{"compound": "CsCl-type FeV", "method": "rSCAN", "remark": "doubtful", "magnetization M [μB/atom]": 0.39, "measured": "saturation moment per atom 0.49 μB (CuZn type, 0 K, ordered state)"}
{"compound": "Ca3ZnAg2", "space_group": "P4/mmm", "method": "DFT (r2SCAN)", "electrical resistivity at 300 K [micro-ohm cm]": 17.1}
{"compound": "Zr3MoRu2Si3", "space_group": "Amm2", "method": "hybrid DFT (HSE06)", "ΔEf [eV/atom]": -1.02}
{"compound": "ScHgGaAl", "space_group": "Pmmm", "method": "DFT (PBEsol)", "cell volume per atom [Å3/atom]": 18.0}